With rev-vdW-DF2, we obtain for the AlH<sub>2</sub>(N(CH<sub>3</sub>)<sub>2</sub>) adsorbate on W(110) a shortest adsorbate-to-substrate Al–W bond distance of 2.58 Å, a shortest adsorbate-to-substrate N–W bond distance of 2.37 Å, a shortest adsorbate-to-substrate H–W bond distance of 1.86 Å, an Al–N bond length in the adsorbate of 1.91 Å, a C–N bond length in the adsorbate of 1.48 Å and an Al–H bond length in the adsorbate of 1.78 Å.